gaseous LaEt3, name: triethyllanthanum by ωB97M-V//ωB97X-D3(BJ) -> C 2p character of the orbital vacated on vertical ionization 66 %, La 5d character of the orbital vacated on vertical ionization 17 %, H 1s character of the orbital vacated on vertical ionization 8 %, root-mean-square radius of the orbital emptied on vertical ionisation 1.7 Å